Simulation summary

the surface reaction SiH3Cl_ad → SiH2Cl_ad + H_ad on Si-terminated TaSi2(10-12) in the presence of 15.7 coadsorbed F per nm² (1.53 nm² cell) was studied in rev-vdW-DF2 (remark: this method missed its lab check on clean surfaces' barriers; the layer has a lower arrangement that the search missed; the surface itself rearranges; counts from the reactant's rearranged layer; the top may be too high, as its layer is in a higher form than the reactant's; the search may have missed a lower arrangement of the layer; may include a further rebuilding of the surface; the saddle is mainly another motion than the bond's breaking), where its TS energy vs. gas-phase reactant equals 0.81 eV.